Calculated properties

m-ZrO$_2$, Mg-Ti pair (Mg$_\text{Zr}$–Ti$_\text{Zr}$), charge -1, spin 1/2, about C1 symmetry, nucleus: Zr with 7 O at 2.06 to 2.26 Å, 2.26 Å from the atom with the most spin by r²SCAN on HSE06 geometries (remark: this charge is never the stable one; the isotropic part is numerically unsure by about 3 MHz; the isotropic part lacks core polarization; in a test radical the isotropic part was over 25% off the all-electron value) → isotropic ⁹¹Zr HFCC 9.86 MHz